With PBEsol+D3(BJ), we obtain for Ag1 Cu1 Li1 P1 S4 [Aem2, no. 39] (remark: doubtful: it includes the strain energy of another functional's geometry) an alloy formation enthalpy from the Aem2 parent compounds Ag$_2$CuPS$_4$ and Li$_2$CuPS$_4$ of -1.151 meV/atom.
With SCAN+rVV10, we obtain for Ag3 Cu2 Li1 P2 S8 [C2, no. 5] (remark: doubtful: it includes the strain energy of another functional's geometry) an alloy formation enthalpy from the Aem2 parent compounds Ag$_2$CuPS$_4$ and Li$_2$CuPS$_4$ of -4.010 meV/atom.